formula & symmetry & method & result \\
\hline
Sr₂Au₂Al₃ & C2/m & r²SCAN & volume 23.4 Å³/atom \\
RbVO(PO₄) & P2₁2₁2₁ & r²SCAN+U & elastic constant (C11) 72.6 GPa; elastic constant (C12) 18.9 GPa; elastic constant (C13) 21.3 GPa; elastic constant (C22) 50.6 GPa; elastic constant (C23) 39.2 GPa; elastic constant (C33) 60.2 GPa \\
V₄WRh & C2/m & r²SCAN & interband ε2 (3 eV) 24; interband ε2 (5 eV) 11 \\
Pd₃Pt₂Au₂ & P-1 & r²SCAN & plasma frequency 4.09 eV; rms Fermi velocity 2.82 ×10⁵ m/s; resistivity times mean free path 10.6 ×10⁻¹⁶ Ω m²; lowest plasma frequency 3.70 eV; highest plasma frequency 4.39 eV; resistivity times mean free path along best axis 9.24 ×10⁻¹⁶ Ω m² \\